Task: estimate the r2SCAN on r2SCAN+rVV10 geometries result for a surface Mo atom (bonded to H and 10 Mo, and to C of the adsorbate; level with the adsorbate-free surface's top heavy atom) beside intact adsorbed CoCp2 on bare Mo(110) surface (adsorbed at an areal density of 0.89/nm²) (remark: partly dissociated, with a bond stretched by over 18%).
Answer: atoms-in-molecules (AIM) charge on Mo in the ground state 0.16 e and Bader charge on core-ionised Mo, counting the hole's positive charge -0.30 e

Q: What does harmonic transition-state theory on r2SCAN+rVV10//rev-vdW-DF2 give for the reaction CH3C(CH2)CH3* → CH3C(CH2)CH2* + H* on N-terminated ε-TaN(10-11) (remark: the same calculation in rev-vdW-DF2 missed its lab check on barriers)?
A: The log10(k1/s⁻¹), forward step, T = 200 °C is 6.7, the log10(k1/s⁻¹), forward step, T = 300 °C is 7.8, the log10(k1/s⁻¹), forward step, T = 400 °C is 8.6, the log10 of the reverse rate coefficient in s⁻¹ per surface site at 300 °C, for unit coverages of the reacting species is 1.8 and the log10 γ at 300 °C, γ = reaction probability per gas-surface collision is 0.0.

Q: What does ωB97M-V//r2SCAN+rVV10 give for a full inhibitor layer of aniline (bound by aniline → C6H6N* + H*, opening a bond of the surface) on noncrystalline SiO₂ with a surface Si-CH₃ concentration of 4.1 per nm² (lateral cell area 1.45 nm², 2.8 molecules per square nanometre) (remark: r2SCAN+rVV10 missed its lab check on layers' densities and losses; one patch of a glass that a learned potential made; sensitive to the site; the slab may have a lower form; this layer may not form)?
A: The mean reaction energy, ΔE_rxn, per molecule is -0.70 eV and the ΔE_rxn for re-adsorbing the most weakly bound molecule is -0.20 eV.

Q: What does r2SCAN give for a Zn atom (neighbours O at 1.87, 1.91, 1.99 and 2.15 Å; nearest metal Ga at 3.10 Å; 1.85 Å from the defect) at an O vacancy (charge +2; the missing O was bonded to 1 In, 1 Ga and 2 Zn; nearest metals Zn at 1.9 Å, Ga at 2.0 Å, In at 2.0 Å, Zn at 2.7 Å and Zn at 3.7 Å) in amorphous In-Ga-Zn oxide (In:Ga:Zn = 2:1:1) (remark: not checked against measurements; a learned potential made the glass; includes a lasting rearrangement of the glass; without the cell's charged background, about 0.2 eV higher per unit of positive charge; with the core hole its sign may differ)?
A: The ΔEB(Zn 1s, initial state) with respect to the pristine-film Zn average is 0.27 eV and the Zn 1s binding energy shift in the initial-state approximation, relative to the same atom without the defect is 0.71 eV.

Task: estimate the PBEsol + non-self-consistent spin-orbit coupling on rescaled r2SCAN geometries result for a free-standing 0.63 nm thick (001) film of IrSi (Pnma) (8 atomic layers, both faces Si-terminated and cut 0.89 Å above the next Ir layer, 300 K, current along [100]) (remark: not checked against measurements; very sensitive to the Fermi level).
Answer: ballistic conductance per width G/W at -0.2 eV relative to the Fermi level 3.06 G₀/nm, ballistic conductance per width G/W at -0.1 eV relative to the Fermi level 2.77 G₀/nm, ballistic conductance per width G/W at +0.1 eV relative to the Fermi level 1.63 G₀/nm and ballistic conductance per width G/W at +0.2 eV relative to the Fermi level 1.48 G₀/nm

Task: estimate the transition-state theory on rev-vdW-DF2//r2SCAN+rVV10 result for 1,2-ethanedithiol adsorbed on pristine Cu(111) (0.88 nm² supercell, gas pressure 10 Pa) (remark: this method missed its lab check on desorption).
Answer: log10 of the equilibrium fractional coverage by the intact molecule at 250 °C, ignoring reactions -4.6

Q: What does transition-state theory on HSE06-D3(BJ)//r2SCAN+rVV10 give for the reaction O-H* + Ru(EtCp)(dmpd) → O-Ru(dmpd)* + EtCpH (Ru(EtCp)(dmpd) = (2,4-dimethylpentadienyl)(ethylcyclopentadienyl)ruthenium) on amorphous Al₂O₃ with 7.2 OH per 100 Å² of surface (1.11 nm² supercell, gas pressure 10 Pa) (remark: r2SCAN+rVV10 missed its lab check on sticking probabilities; crowded by its periodic images; one patch of a glass that a learned potential made; the slab has a lower form; with estimated vibrations)?
A: The log k (base 10, k in s⁻¹) for the surface reaction from the adsorbed state at 250 °C is -7.0.

Q: What does PBE0-D3(BJ)//ωB97X-D3(BJ) give for the gas-phase dissociative electron attachment e⁻ + Ni(CO)(PMe3) → Ni(CO)⁻ + PMe3 (remark: not checked against measurements)?
A: The thermodynamic energy threshold E_thr at 0 K is 1.35 eV.

Q: What does r2SCAN+rVV10//rev-vdW-DF2 give for the reaction Al(Me-amd)(CH3)2* → Al(Me-amd)(CH3)* + CH3* on Rh(111) (Me-amd: N,N'-dimethylacetamidinate) (remark: this method puts whole depositions too far uphill; the slab's lower magnetic state isn't used)?
A: The reaction energy relative to isolated adsorbed species, without coadsorbate interactions is -0.49 eV.

Task: estimate the ωB97M-V//r2SCAN+rVV10 result for GaEt3 adsorbed on bare Ge(100), with buckled dimers (p(2×2)) (coverage 0.78 per nm², reacted: split into GaC4H10 (on Ge) and C2H5 (on Ge), 1 Ga-C bond opened) (remark: the same calculation in r2SCAN+rVV10 missed its lab check; other products may be lower).
Answer: reactive adsorption energy E_ads vs. gas-phase adsorbate (more negative = stronger binding) -2.46 eV

Q: What does r2SCAN+rVV10 give for a free-standing ZrO₂ slab (parent phase: polar orthorhombic Pca21, orientation: (101), cation layers: 8) (c as polar axis, positive polar surface functionalized with NH₂⁻ and negative one with H⁺, areal density 1 per 37 Å² each) (remark: not checked against measurements)?
A: The average bond distance in metal layer 7 counting from the positively polarised surface is 2.140 Å and the average bond distance in metal layer 8 counting from the positively polarised surface is 2.078 Å.

Q: What does r2SCAN+rVV10 give for polar orthorhombic (Pca21) HfO2 with Si on 6.25% of the cation sites, with the dopants filling adjacent cation planes in turn, normal to the polar phase's c axis (stress-free, Hf30Si2O64 cell, single domain, axis 1 the long one and 3 along the polarization as counted from fluorite) (remark: not checked against measurements)?
A: The piezoelectric stress constant e33 is -1.36 C/m2, the piezoelectric stress constant e31 is -2.01 C/m2, the piezoelectric stress constant e32 is -1.30 C/m2, the piezoelectric stress constant e15 is -0.33 C/m2 and the piezoelectric stress constant e24 is 0.55 C/m2.